DFT results

Task: estimate the HSE06 result for CdHg5S2Se4 (P1) (-0.5% biaxial strain in the (001) plane).
Answer: theoretical band gap 0.25 eV

Q: What does revTPSS give for Ti2TaGe2Si4 (C222)?
A: The theoretical band gap is 0.00 eV.

Q: What does HISS+SOC give for SrMgAg2In2 (P-3m1, no. 164) (sheared by +3% between the [1-100] and [0001] axes)?
A: The theoretical band gap is 0.00 eV.

Task: estimate the DD-r2SCANH result for BeAg2I4 (I-42m, no. 121).
Answer: theoretical band gap 4.36 eV